DFT (PBEsol) gives a free-standing 2D crystal of Pb₃CdO₄ (biaxial strain ε_∥ = +1.6%) (remark: doubtful) an EA of 2.55 eV.

MACE-MPA-0 (machine-learned potential) gives orthorhombic WNbSi₄ (Cmmm) a volume per atom of 13.9 Å³ per atom.